DFT results

compound & space group & system & method & remark & result \\
\hline
surface reaction Rh(CH2CHCH2)* + H* = Rh* + CH3CHCH2* on the (100) facet of Rh & - & - & rev-vdW-DF2 & this method missed its lab check; the saddle is only one stage's, and another may be higher; DFT didn't follow the whole path & reaction barrier referenced to the separately adsorbed reactants 0.70 eV \\
orthorhombic zirconium disilicide (ZrSi2) & Cmcm & Li dopant on a Zr site (Li_Zr), chemical potentials bounded by the elemental phases or spontaneous vacancy formation, competing compounds not considered & PBEsol on r²SCAN geometries & not checked against measurements & solution energy of Li under Zr-rich conditions, relative to bulk Li 2.50 eV; solution energy of Li under Si-rich conditions, relative to bulk Li 0.22 eV \\